Relaxed structures from a DFT study of a regular Zr-O bond near the interface of orthorhombic Hf0.5Zr0.5O2(100) on amorphous SiO2

They can include metastable forms and reference structures, such as a clean host or a free molecule. Learned potentials proposed many of the starting structures, and made any amorphous part.

A reaction's end (H2Hf25O175Si37Zr25), relaxed in r2SCAN:
264
Lattice="11.3069 0 0 0.0483 11.343 0 0 0 25.8547" pbc="T T T"
O 11.199 10.252 0.014
O 6.748 1.042 0.149
O 2.872 5.998 0.141
O 4.938 7.644 0.211
O 7.265 8.821 0.238
O 9.322 1.865 0.273
O 0.348 6.763 0.297
O 4.877 4.094 0.392
O 2.455 10.913 0.371
Zr 9.128 4.099 0.935
Zr 2.429 1.826 0.95
Hf 1.097 4.966 0.955
Hf 3.56 9.296 1.075
Zr 11.308 8.588 1.17
Hf 5.917 2.757 1.347
Zr 4.648 5.827 1.274
Zr 6.85 10.671 1.272
Hf 10.481 0.59 1.425
Hf 8.238 7.377 1.384
O 8.817 10.716 1.723
O 4.262 1.568 1.766
O 10.935 3.663 1.815
O 6.603 6.171 1.835
O 1.87 8.422 1.88
O 0.958 1.06 2.448
O 7.703 3.294 2.41
O 2.042 3.383 2.449
O 5.334 10.059 2.403
O 9.93 7.9 2.538
O 3.221 5.556 2.647
O 8.912 5.586 2.563
O 4.173 7.888 2.646
O 6.493 0.996 2.733
O 11.058 10.211 2.672
O 0.721 6.097 2.912
O 7.499 8.657 2.938
O 5.304 3.995 2.995
O 3.03 10.691 3.011
O 9.806 1.598 3.086
Zr 4.615 0.486 3.615
Zr 0.282 2.822 3.614
Zr 7.079 5.085 3.634
Zr 2.441 7.305 3.617
Zr 9.291 9.667 3.706
Hf 5.667 8.567 3.949
Hf 7.968 1.792 4.002
Hf 3.449 4.051 4.013
Hf 10.331 6.272 4.002
Hf 1.277 10.856 3.976
O 5.841 6.506 4.446
O 3.521 1.961 4.457
O 10.363 4.215 4.496
O 1.273 8.773 4.494
O 8.113 11.076 4.507
O 0.533 1.252 5.022
O 7.31 3.527 5.039
O 9.597 8.056 5.029
O 5.085 10.318 5.031
O 2.781 5.788 5.117
O 1.708 3.526 5.243
O 8.497 5.784 5.192
O 6.202 1.27 5.332
O 3.96 8.067 5.25
O 10.733 10.344 5.251
O 6.99 8.789 5.628
O 9.199 1.987 5.704
O 4.702 4.222 5.711
O 0.225 6.495 5.698
O 2.508 11.063 5.71
Zr 2.339 1.78 6.304
Zr 9.137 4.04 6.283
Zr 4.601 6.325 6.267
Zr 0.099 8.608 6.273
Zr 6.882 10.862 6.271
Hf 8.153 7.39 6.547
Hf 10.393 0.599 6.593
Hf 3.687 9.673 6.612
Hf 5.872 2.853 6.659
Hf 1.405 5.108 6.663
O 10.985 3.978 7.149
O 6.453 6.184 7.075
O 1.964 8.581 7.139
O 4.163 1.714 7.217
O 8.691 10.806 7.172
O 0.86 1.085 7.586
O 9.91 7.923 7.602
O 7.638 3.413 7.688
O 3.193 5.637 7.705
O 5.447 10.221 7.683
O 8.809 5.663 7.824
O 4.336 7.961 7.837
O 11.037 10.186 7.821
O 6.555 1.134 7.989
O 2.009 3.38 7.987
O 7.522 8.508 8.22
O 9.781 1.771 8.273
O 0.817 6.292 8.315
O 5.262 3.939 8.433
O 3.126 10.797 8.405
Zr 6.966 5.215 8.891
Zr 2.57 7.432 8.876
Zr 9.154 9.707 8.907
Zr 4.809 0.628 9.021
Zr 0.129 2.855 8.96
Hf 10.279 6.407 9.122
Hf 1.245 10.785 9.112
Hf 7.968 1.937 9.329
Hf 5.739 8.717 9.259
Hf 3.461 4.039 9.379
O 5.778 6.643 9.701
O 1.26 8.741 9.663
O 10.409 4.43 9.77
O 8.387 0.004 9.982
O 3.606 1.984 10.046
O 0.671 1.184 10.089
O 9.706 8.111 10.185
O 2.781 5.832 10.283
O 10.758 10.334 10.341
O 5.266 10.453 10.34
O 7.37 3.711 10.36
O 8.453 5.98 10.386
O 3.937 8.225 10.511
O 7.356 9.075 10.64
O 6.263 1.473 10.676
O 1.655 3.541 10.678
O 9.525 2.28 10.783
O 0.061 6.544 11.023
O 4.791 4.391 11.09
O 2.25 10.847 11.096
Zr 0.174 8.652 11.44
Hf 10.071 0.467 11.539
Zr 2.188 1.563 11.504
Zr 9.118 4.252 11.454
Zr 4.501 6.474 11.476
Hf 8.309 7.584 11.684
Zr 6.817 10.855 11.838
Hf 1.295 5.28 11.862
Hf 5.997 3.039 12.135
O 6.419 6.789 12.194
O 1.856 8.279 12.329
Hf 3.312 9.634 12.407
O 10.897 4.046 12.507
O 8.435 0.258 12.596
O 0.266 1.5 12.604
O 8.011 3.007 12.778
H 8.204 2.061 12.948
O 3.074 5.883 12.868
O 9.856 8.098 12.902
O 10.849 10.301 12.911
O 3.354 0.867 13.02
O 8.55 5.722 12.997
O 7.218 8.992 13.083
O 6.029 1.304 13.193
O 4.572 7.985 13.184
O 5.143 10.453 13.197
O 1.853 3.297 13.307
Si 0.25 2.892 13.403
O 4.41 3.261 13.536
Si 6.152 7.852 13.467
Si 4.731 0.576 13.837
O 0.845 5.873 13.786
O 6.494 4.527 14.022
Si 10.283 9.243 14.011
Si 2.313 6.161 14.345
O 2.626 9.918 14.256
Si 3.105 3.495 14.402
Si 7.66 5.649 14.353
H 5.775 4.366 14.647
O 6.786 7.008 14.717
O 0.258 8.718 14.824
O 10.977 2.722 14.851
O 9.131 9.539 15.116
O 2.956 4.912 15.171
O 2.521 7.472 15.244
Si 1.816 8.939 15.23
O 4.72 0.737 15.465
O 2.802 2.396 15.556
O 8.561 5.304 15.634
O 0.39 0.346 15.956
Si 11.051 1.803 16.174
Si 4.069 1.894 16.42
O 9.504 1.58 16.59
O 5.046 3.22 16.561
O 9.614 7.474 16.679
Si 9.179 9.035 16.675
O 1.698 9.547 16.748
Si 9.425 5.891 16.873
O 10.785 5.034 17.055
Si 0.521 10.577 17.157
O 0.535 2.671 17.284
O 7.502 3.099 17.31
O 7.735 9.218 17.44
O 10.368 9.879 17.389
Si 8.695 2.174 17.85
Si 6.057 3.619 17.775
O 3.674 1.453 17.928
Si 11.075 3.826 18.116
O 6.148 5.197 18.158
O 8.708 5.611 18.278
O 0.793 0.066 18.511
O 8.063 0.944 18.665
O 9.735 3.09 18.702
Si 7.039 8.96 18.912
O 5.576 2.795 19.074
Si 7.349 5.851 19.079
O 5.424 9.089 19.188
O 0.668 4.333 19.329
O 7.293 7.429 19.316
Si 4.273 1.888 19.388
O 1.254 6.912 19.672
O 7.753 9.994 19.931
Si 8.426 0.091 19.985
O 0.548 9.398 20.018
Si 0.297 10.979 19.974
O 10.047 11.259 20.115
O 4.759 0.575 20.165
O 3.297 2.684 20.42
Si 1.15 5.448 20.363
O 3.058 8.73 20.424
O 7.449 5.099 20.492
Si 1.516 8.251 20.554
Si 4.663 8.802 20.617
O 2.619 5.124 20.921
O 0.979 0.445 21.144
O 7.954 0.949 21.243
O 5.063 4.397 21.231
O 5.189 7.45 21.344
Si 3.552 3.939 21.453
O 0.165 5.528 21.648
Si 4.695 0.173 21.74
O 5.04 9.941 21.709
Si 6.558 4.635 21.753
O 1.01 7.965 22.072
O 7.181 3.27 22.32
O 3.26 0.452 22.356
Si 7.23 1.671 22.455
Si 1.688 0.664 22.563
O 5.754 1.035 22.602
Si 0.43 6.632 22.815
O 6.477 5.788 22.885
Si 5.447 7.043 22.897
O 3.354 3.7 23.046
O 1.385 2.142 23.152
O 4.064 6.705 23.638
O 10.379 6.758 23.67
O 6.155 8.249 23.734
O 1.245 10.916 23.665
O 8.119 1.387 23.78
O 1.602 6.231 23.833
Si 2.5 2.851 24.138
Si 2.807 6.954 24.661
O 3.308 1.724 24.948
O 2.638 8.48 25.168
Si 5.876 8.678 25.25
Si 7.943 1.884 25.283
Si 10.191 6.426 25.261
Si 1.153 11.087 25.254
O 1.874 3.575 25.497
O 10.695 4.781 25.513
O 7.445 3.386 25.631
O 5.208 10.102 25.641
O 0.601 1.212 25.774
O 8.645 5.877 25.801
O 9.688 7.972 25.847

A reaction's end (H2Hf25O175Si37Zr25), relaxed in HSE06:
264
Lattice="11.3069 0 0 0.0483 11.343 0 0 0 25.8547" pbc="T T T"
O 9.708 7.956 0.02
O 2.893 5.984 0.147
O 11.226 10.227 0.05
O 6.773 1.034 0.178
O 4.967 7.632 0.229
O 9.338 1.864 0.28
O 0.37 6.761 0.31
O 7.286 8.822 0.252
O 4.913 4.11 0.42
O 2.476 10.91 0.38
Zr 2.432 1.812 0.962
Zr 9.144 4.096 0.96
Hf 1.115 4.964 0.982
Hf 3.577 9.284 1.079
Zr 11.32 8.566 1.201
Zr 4.663 5.828 1.292
Zr 6.862 10.662 1.292
Hf 10.486 0.577 1.44
Hf 5.933 2.758 1.371
Hf 8.247 7.369 1.402
O 8.819 10.721 1.749
O 4.261 1.589 1.788
O 10.94 3.684 1.853
O 6.608 6.175 1.872
O 1.882 8.433 1.899
O 7.714 3.298 2.437
O 5.345 10.062 2.418
O 0.96 1.059 2.46
O 2.042 3.372 2.466
O 8.914 5.582 2.583
O 9.933 7.899 2.556
O 6.495 0.995 2.746
O 3.228 5.553 2.652
O 4.181 7.884 2.654
O 11.057 10.203 2.688
O 0.737 6.122 2.923
O 7.512 8.672 2.944
O 5.323 4.005 3.016
O 3.045 10.712 3.026
O 9.82 1.605 3.096
Zr 4.619 0.484 3.619
Zr 0.287 2.812 3.627
Zr 2.455 7.303 3.623
Zr 7.089 5.081 3.651
Zr 9.298 9.662 3.719
Hf 7.977 1.788 4.02
Hf 3.462 4.045 4.022
Hf 10.342 6.266 4.018
Hf 5.678 8.568 3.962
Hf 1.285 10.853 3.986
O 3.551 1.961 4.48
O 10.393 4.216 4.525
O 5.871 6.51 4.473
O 1.298 8.774 4.506
O 8.137 11.079 4.524
O 0.549 1.25 5.031
O 9.612 8.055 5.036
O 5.103 10.326 5.04
O 7.33 3.531 5.065
O 2.804 5.788 5.118
O 8.517 5.774 5.2
O 3.979 8.063 5.249
O 6.228 1.272 5.342
O 1.73 3.515 5.253
O 10.75 10.337 5.256
O 7.007 8.799 5.631
O 9.215 1.997 5.713
O 4.718 4.228 5.725
O 0.249 6.509 5.699
O 2.525 11.075 5.713
Zr 2.358 1.771 6.307
Zr 9.148 4.036 6.294
Zr 4.618 6.322 6.267
Zr 0.115 8.609 6.271
Zr 6.896 10.865 6.273
Hf 10.4 0.596 6.606
Hf 8.161 7.384 6.551
Hf 3.702 9.675 6.616
Hf 5.886 2.851 6.677
Hf 1.42 5.107 6.662
O 6.464 6.174 7.095
O 1.974 8.595 7.142
O 4.173 1.729 7.236
O 10.991 3.998 7.164
O 8.698 10.803 7.179
O 0.874 1.095 7.589
O 9.926 7.928 7.596
O 7.652 3.424 7.735
O 3.21 5.639 7.702
O 5.469 10.224 7.691
O 8.823 5.663 7.816
O 4.35 7.96 7.811
O 11.048 10.189 7.817
O 6.569 1.135 7.969
O 2.008 3.387 7.989
O 7.544 8.497 8.217
O 9.803 1.793 8.274
O 0.837 6.299 8.304
O 3.146 10.801 8.395
O 5.29 3.936 8.464
Zr 0.138 2.852 8.936
Zr 6.979 5.212 8.9
Zr 2.584 7.433 8.859
Zr 9.166 9.698 8.9
Zr 4.84 0.625 9.027
Hf 10.298 6.417 9.106
Hf 1.266 10.777 9.108
Hf 5.746 8.707 9.246
Hf 7.949 1.937 9.361
Hf 3.469 4.034 9.381
O 5.788 6.63 9.686
O 1.283 8.737 9.659
O 10.439 4.441 9.787
O 8.484 0.022 9.957
O 3.617 1.975 10.04
O 0.656 1.189 10.087
O 9.724 8.111 10.171
O 2.779 5.836 10.275
O 8.477 5.984 10.345
O 10.795 10.312 10.333
O 5.248 10.427 10.346
O 3.939 8.198 10.436
O 7.366 3.72 10.495
O 6.299 1.389 10.604
O 7.394 9.137 10.603
O 1.678 3.533 10.683
O 9.5 2.311 10.793
O 0.092 6.559 11.014
O 4.744 4.411 11.108
O 2.256 10.879 11.074
Zr 9.157 4.287 11.414
Zr 0.198 8.65 11.432
Hf 10.11 0.472 11.486
Zr 2.196 1.57 11.484
Zr 4.479 6.513 11.451
Hf 8.326 7.606 11.662
Zr 6.797 10.894 11.78
Hf 1.307 5.278 11.862
O 6.415 6.836 12.122
Hf 5.931 3.225 12.29
O 1.874 8.367 12.332
O 10.897 4.056 12.508
Hf 3.313 9.732 12.466
O 8.426 0.344 12.55
O 0.285 1.515 12.573
H 8.319 1.708 12.875
O 8.626 5.787 12.923
O 3.077 5.92 12.868
O 9.873 8.145 12.871
O 10.822 10.349 12.894
O 3.35 0.795 12.99
O 8.266 2.762 12.982
O 7.237 8.998 13.045
O 4.577 8.05 13.114
O 6.019 1.38 13.155
O 5.202 10.504 13.2
O 1.819 3.319 13.341
Si 0.232 2.888 13.396
Si 6.151 7.874 13.409
O 4.311 3.218 13.532
O 6.593 4.465 13.699
Si 4.749 0.629 13.818
O 0.844 5.914 13.759
H 8.14 2.952 13.919
Si 10.276 9.283 13.99
Si 7.599 5.612 14.198
Si 2.304 6.189 14.337
O 2.639 9.952 14.313
Si 3.058 3.516 14.449
O 6.733 6.958 14.622
O 10.912 2.671 14.818
O 0.252 8.768 14.803
O 9.12 9.572 15.094
O 2.909 4.938 15.183
O 2.502 7.497 15.241
Si 1.8 8.963 15.247
O 4.706 0.774 15.442
O 8.478 5.244 15.51
O 2.753 2.397 15.58
O 0.302 0.332 15.985
Si 10.981 1.797 16.173
Si 4.028 1.888 16.428
O 9.427 1.611 16.577
O 4.969 3.217 16.579
O 9.514 7.441 16.559
Si 9.131 9.011 16.634
Si 9.316 5.859 16.758
O 1.654 9.552 16.767
O 10.684 5.021 16.982
Si 0.455 10.556 17.175
O 0.459 2.686 17.265
O 7.429 3.085 17.316
O 7.695 9.2 17.411
O 10.325 9.812 17.39
Si 5.984 3.622 17.769
O 3.647 1.414 17.93
Si 8.638 2.189 17.859
Si 11 3.857 18.079
O 6.06 5.196 18.156
O 8.599 5.607 18.167
O 0.709 0.059 18.523
O 8.065 0.948 18.694
O 9.675 3.121 18.688
Si 7.01 8.951 18.891
Si 7.285 5.846 19.035
O 5.526 2.794 19.073
O 5.403 9.09 19.194
O 0.59 4.392 19.281
O 7.256 7.42 19.293
Si 4.241 1.87 19.386
O 1.253 6.921 19.681
O 7.739 9.979 19.9
Si 8.404 0.073 20.004
O 0.547 9.396 20.031
Si 0.265 10.967 20.002
O 4.737 0.57 20.175
O 10.017 11.227 20.175
Si 1.121 5.452 20.347
O 3.268 2.66 20.423
O 7.407 5.089 20.445
O 3.052 8.728 20.445
Si 1.511 8.251 20.569
Si 4.655 8.809 20.628
O 2.584 5.083 20.884
O 0.955 0.433 21.166
O 7.915 0.905 21.269
O 5.029 4.385 21.253
Si 3.518 3.918 21.448
O 5.185 7.464 21.36
Si 4.676 0.178 21.749
Si 6.538 4.628 21.723
O 0.163 5.533 21.653
O 5.03 9.949 21.717
O 0.996 7.965 22.08
O 7.173 3.264 22.279
O 3.239 0.445 22.366
Si 7.207 1.671 22.461
Si 1.669 0.646 22.584
O 5.726 1.049 22.611
Si 0.435 6.629 22.825
O 6.487 5.785 22.853
Si 5.461 7.04 22.902
O 3.299 3.686 23.038
O 1.356 2.114 23.185
O 4.089 6.695 23.656
O 10.394 6.739 23.695
O 1.243 10.895 23.688
O 8.095 1.411 23.79
O 1.622 6.245 23.832
O 6.175 8.235 23.75
Si 2.475 2.837 24.153
Si 2.83 6.944 24.672
O 3.299 1.726 24.965
O 2.676 8.466 25.186
Si 7.953 1.885 25.302
Si 10.21 6.417 25.287
Si 5.9 8.667 25.264
Si 1.165 11.069 25.276
O 1.868 3.558 25.523
O 10.707 4.779 25.552
O 7.462 3.381 25.67
O 5.234 10.088 25.663
O 0.61 1.189 25.796
O 8.665 5.867 25.832

A reaction's end (H2Hf25O175Si37Zr25), relaxed in HSE06:
264
Lattice="11.3069 0 0 0.0483 11.343 0 0 0 25.8547" pbc="T T T"
O 9.7 7.959 0.013
O 11.223 10.228 0.042
O 2.888 5.989 0.142
O 6.767 1.037 0.176
O 4.959 7.638 0.229
O 7.279 8.827 0.25
O 9.334 1.867 0.279
O 0.363 6.763 0.306
O 4.911 4.116 0.403
O 2.469 10.914 0.383
Zr 2.423 1.811 0.962
Zr 9.136 4.098 0.951
Hf 1.109 4.966 0.975
Hf 3.57 9.29 1.084
Zr 11.312 8.569 1.195
Zr 4.655 5.827 1.287
Zr 6.854 10.665 1.291
Hf 10.48 0.576 1.433
Hf 5.923 2.762 1.358
Hf 8.239 7.371 1.395
O 8.812 10.723 1.743
O 4.253 1.594 1.785
O 10.933 3.689 1.844
O 6.6 6.18 1.862
O 1.872 8.438 1.897
O 7.702 3.299 2.42
O 5.335 10.062 2.413
O 0.951 1.059 2.453
O 2.031 3.371 2.462
O 3.209 5.553 2.639
O 8.903 5.585 2.578
O 9.923 7.902 2.55
O 6.485 0.996 2.742
O 4.168 7.886 2.656
O 11.048 10.203 2.684
O 0.724 6.127 2.918
O 7.503 8.676 2.938
O 5.308 4.018 2.997
O 3.037 10.714 3.019
O 9.813 1.609 3.085
Zr 4.611 0.486 3.616
Zr 0.275 2.815 3.618
Zr 7.077 5.086 3.642
Zr 2.44 7.301 3.618
Zr 9.288 9.663 3.714
Hf 7.97 1.789 4.007
Hf 3.448 4.049 4.013
Hf 10.329 6.27 4.011
Hf 5.669 8.567 3.957
Hf 1.278 10.85 3.981
O 3.546 1.967 4.475
O 10.384 4.221 4.512
O 5.86 6.513 4.462
O 1.292 8.774 4.507
O 8.132 11.081 4.518
O 0.541 1.249 5.019
O 7.318 3.53 5.038
O 9.601 8.057 5.033
O 5.091 10.323 5.031
O 2.788 5.788 5.109
O 1.717 3.518 5.245
O 8.506 5.778 5.2
O 6.223 1.265 5.341
O 3.973 8.062 5.256
O 10.743 10.335 5.253
O 7.003 8.804 5.622
O 9.214 2.003 5.696
O 4.711 4.237 5.706
O 0.235 6.512 5.695
O 2.517 11.076 5.707
Zr 2.341 1.775 6.299
Zr 9.138 4.037 6.282
Zr 4.603 6.322 6.266
Zr 0.102 8.605 6.271
Zr 6.886 10.857 6.269
Hf 10.393 0.599 6.589
Hf 8.151 7.391 6.551
Hf 3.687 9.672 6.611
Hf 5.869 2.853 6.657
Hf 1.403 5.109 6.659
O 6.448 6.203 7.084
O 1.957 8.599 7.147
O 4.155 1.735 7.225
O 10.977 3.999 7.158
O 8.689 10.822 7.174
O 0.861 1.091 7.575
O 9.914 7.926 7.599
O 7.637 3.418 7.679
O 3.189 5.647 7.691
O 5.446 10.227 7.673
O 8.798 5.668 7.824
O 4.325 7.965 7.835
O 11.032 10.19 7.815
O 6.541 1.14 7.985
O 1.998 3.388 7.982
O 7.534 8.534 8.21
O 9.791 1.79 8.26
O 0.82 6.302 8.307
O 5.269 3.959 8.422
O 3.131 10.811 8.394
Zr 0.13 2.856 8.946
Zr 6.965 5.213 8.883
Zr 2.564 7.433 8.868
Zr 9.172 9.707 8.89
Zr 4.806 0.626 9.01
Hf 10.279 6.4 9.12
Hf 1.249 10.781 9.108
Hf 5.742 8.719 9.249
Hf 7.969 1.929 9.315
Hf 3.462 4.035 9.37
O 5.8 6.649 9.7
O 1.267 8.744 9.664
O 10.425 4.426 9.778
O 8.415 0 9.959
O 3.618 1.984 10.047
O 0.675 1.19 10.073
O 9.696 8.111 10.176
O 7.375 3.711 10.341
O 2.787 5.832 10.264
O 10.768 10.328 10.333
O 5.275 10.459 10.32
O 8.464 5.967 10.383
O 3.938 8.213 10.489
O 7.344 9.077 10.64
O 6.271 1.467 10.654
O 1.668 3.536 10.668
O 9.515 2.28 10.773
O 0.071 6.555 11.007
O 4.793 4.403 11.073
O 2.26 10.863 11.079
Zr 9.114 4.241 11.444
Zr 0.16 8.648 11.426
Hf 10.056 0.461 11.523
Zr 2.183 1.56 11.486
Zr 4.499 6.479 11.453
Hf 8.294 7.578 11.672
Hf 1.291 5.274 11.844
Zr 6.8 10.846 11.832
Hf 5.991 3.033 12.102
O 6.407 6.785 12.189
O 1.832 8.309 12.322
Hf 3.293 9.644 12.417
O 10.892 4.039 12.497
O 8.412 0.258 12.566
O 0.267 1.5 12.58
O 7.994 3.002 12.751
O 3.066 5.899 12.837
H 8.183 2.058 12.919
O 9.846 8.097 12.885
O 10.82 10.296 12.896
O 3.338 0.857 13.008
O 8.537 5.715 12.984
O 7.202 8.99 13.071
O 6.013 1.299 13.159
O 4.563 7.993 13.155
O 5.134 10.459 13.186
O 1.85 3.294 13.296
Si 0.249 2.885 13.388
O 4.406 3.25 13.511
Si 6.138 7.851 13.453
Si 4.72 0.585 13.819
O 0.849 5.864 13.764
O 6.496 4.519 14.026
Si 10.269 9.238 13.997
Si 7.649 5.652 14.341
Si 2.313 6.164 14.319
O 2.619 9.917 14.266
Si 3.108 3.499 14.38
H 5.8 4.334 14.666
O 6.769 7.008 14.7
O 10.975 2.704 14.833
O 0.246 8.724 14.809
O 2.97 4.92 15.136
O 9.122 9.528 15.109
O 2.502 7.47 15.229
Si 1.799 8.938 15.226
O 4.718 0.751 15.445
O 2.812 2.414 15.547
O 8.554 5.327 15.624
O 0.382 0.356 15.973
Si 11.043 1.813 16.173
Si 4.073 1.901 16.408
O 9.498 1.6 16.59
O 5.055 3.219 16.556
O 9.606 7.482 16.69
Si 9.168 9.038 16.671
O 1.673 9.543 16.743
Si 9.411 5.902 16.872
O 10.77 5.049 17.059
Si 0.506 10.579 17.162
O 0.524 2.692 17.272
O 7.495 3.091 17.333
O 7.726 9.221 17.437
O 10.352 9.888 17.381
Si 6.05 3.616 17.781
O 3.673 1.459 17.913
Si 8.7 2.179 17.861
Si 11.068 3.841 18.114
O 6.136 5.193 18.159
O 8.688 5.613 18.27
O 0.775 0.061 18.52
O 8.097 0.945 18.687
O 9.737 3.102 18.703
Si 7.033 8.962 18.91
O 5.556 2.797 19.074
Si 7.334 5.853 19.075
O 5.422 9.09 19.197
O 0.66 4.34 19.329
O 7.28 7.43 19.306
Si 4.256 1.889 19.38
O 1.264 6.902 19.681
O 7.751 9.993 19.925
Si 8.438 0.081 20.002
O 0.567 9.386 20.006
Si 0.301 10.962 19.986
O 4.731 0.575 20.159
O 10.052 11.224 20.151
O 3.288 2.683 20.416
Si 1.152 5.442 20.371
O 3.064 8.711 20.439
O 7.427 5.105 20.488
Si 1.521 8.24 20.559
Si 4.666 8.803 20.626
O 2.62 5.11 20.921
O 0.983 0.417 21.162
O 7.969 0.934 21.262
O 5.058 4.372 21.269
O 5.202 7.463 21.362
Si 3.542 3.924 21.462
Si 4.687 0.182 21.734
O 0.177 5.526 21.661
O 5.032 9.952 21.708
Si 6.557 4.631 21.758
O 0.993 7.967 22.068
O 7.201 3.27 22.31
O 3.259 0.459 22.37
Si 7.235 1.672 22.457
Si 1.686 0.645 22.582
O 5.754 1.048 22.578
Si 0.434 6.634 22.824
O 6.485 5.789 22.885
Si 5.461 7.046 22.909
O 3.315 3.681 23.048
O 1.366 2.115 23.177
O 4.083 6.707 23.653
O 10.389 6.745 23.688
O 1.258 10.894 23.684
O 8.103 1.389 23.793
O 1.618 6.256 23.834
O 6.169 8.247 23.751
Si 2.479 2.835 24.154
Si 2.825 6.954 24.673
O 3.298 1.722 24.969
O 2.668 8.475 25.187
Si 7.951 1.882 25.299
Si 10.204 6.419 25.281
Si 5.89 8.674 25.266
Si 1.164 11.07 25.272
O 1.865 3.558 25.52
O 10.702 4.782 25.542
O 7.459 3.38 25.653
O 5.225 10.095 25.664
O 0.604 1.19 25.787
O 8.659 5.869 25.825
